{"compound": "RuTa4(110) slab", "space_group": "I4/m, No. 87", "system": "slab thickness = 15.3 Å", "method": "r2SCAN+D3(BJ)-ATM", "density of states within about 0.2 eV of the Fermi level [states/eV per atom]": 0.884}
{"compound": "Cr2Ti4TaNbN8", "space_group": "C2/m", "method": "r2SCAN-L", "net magnetic moment [μB/atom]": 0.2}